Computed values

O_Se defect in a free-standing 2H-WSe2 monolayer by r²SCAN+rVV10 (remark: a lower bound, as the guest's own compounds aren't counted; not checked against measurements) → ΔE_f, neutral charge state, W-rich, O supplied by O2 gas -2.57 eV, ΔE_f, neutral charge state, Se-rich, O supplied by O2 gas -1.76 eV
P_S adjacent to V_S in the same S plane, free-standing 2H-MoS2 single layer by rev-vdW-DF2 (remark: not checked against measurements) → formation energy when neutral (from black P and α-S) 4.71 eV
Ga_W defect in a free-standing 2H-WS2 monolayer by DFT-HSE06 (remark: not checked against measurements) → formation energy when neutral (from solid Ga and bcc W) 4.94 eV
free-standing 1T-ZrS2 monolayer with C at the S site by DFT-HSE06 (remark: the same atoms are lower as another defect; not checked against measurements) → formation energy when neutral (from graphite and α-S) 5.10 eV
Hf_Te defect in a free-standing 2H-MoTe2 monolayer by DFT-HSE06 (remark: not checked against measurements) → formation energy when neutral (from hcp Hf and solid Te) 2.02 eV
In-site Ga in free-standing InSe single layer by DFT-HSE06 (remark: a lower bound, as the guest's own compounds aren't counted; not checked against measurements) → formation enthalpy of the neutral defect in the In-rich limit, with the Ga chemical potential set by solid Ga -0.04 eV, formation enthalpy of the neutral defect in the Se-rich limit, with the Ga chemical potential set by solid Ga -1.33 eV
Os_Mo defect in a free-standing 2H-MoSe2 monolayer by DFT-HSE06 (remark: a hybrid suits the metal reservoir poorly; a lower bound, as the guest's own compounds aren't counted; not checked against measurements) → neutral-state formation energy at Mo-rich chemical potentials, with hexagonal close-packed osmium as the Os source 2.77 eV, neutral-state formation energy at Se-rich chemical potentials, with hexagonal close-packed osmium as the Os source 0.46 eV
free-standing 1T-SnS2 monolayer with Sb at the Sn site by rev-vdW-DF2 (remark: a lower bound, as the guest's own compounds aren't counted; not checked against measurements) → formation enthalpy of the neutral defect in the Sn-rich limit, with the Sb chemical potential set by solid Sb 1.04 eV, formation enthalpy of the neutral defect in the S-rich limit, with the Sb chemical potential set by solid Sb -0.07 eV
monolayer penta-PdS2 (free-standing) containing P_S by DFT-HSE06 (remark: a hybrid suits the metal reservoir poorly; a lower bound, as the guest's own compounds aren't counted; not checked against measurements) → ΔH_f of the neutral defect, S-rich, P referenced to black P 0.57 eV, ΔH_f of the neutral defect, Pd-rich, P referenced to black P -0.07 eV
isolated Cl adatom on free-standing single-layer antimonene (β phase) by DFT-HSE06 (remark: not checked against measurements) → uncharged-defect formation energy (μ from Cl2 gas) -0.46 eV
O2 on S's site in free-standing monolayer GaS by r²SCAN+rVV10 (remark: not checked against measurements) → ΔH_f of the neutral defect from O2 gas and α-S -4.05 eV
Zn on Ga's site in free-standing monolayer GaTe by DFT-HSE06 (remark: not checked against measurements) → formation energy when neutral (from hcp Zn and solid Ga) 0.81 eV
vacancy of Se beside a vacancy of Se across the layer in free-standing monolayer SnSe (puckered) by DFT-HSE06 (remark: depends on the cell's size; not checked against measurements) → E_f(q = 0), referenced to bulk Se 3.81 eV, E_form of the neutral defect, Sn-rich 2.23 eV, E_form of the neutral defect, Se-rich 3.81 eV
free-standing h-BN monolayer with an C adatom by DFT-HSE06 (remark: not checked against measurements) → formation energy when neutral (from graphite) 6.80 eV
free-standing 2H-WTe2 monolayer with an adsorbed O atom by rev-vdW-DF2 (remark: the same atoms are lower as another defect; not checked against measurements) → uncharged-defect formation energy (μ from O2 gas) 0.00 eV
free-standing 1T-HfS2 monolayer with Zr at the Hf site by rev-vdW-DF2 (remark: a lower bound, as the guest's own compounds aren't counted; not checked against measurements) → neutral-state formation energy at Hf-rich chemical potentials, with hexagonal close-packed zirconium as the Zr source 0.02 eV, neutral-state formation energy at S-rich chemical potentials, with hexagonal close-packed zirconium as the Zr source -4.69 eV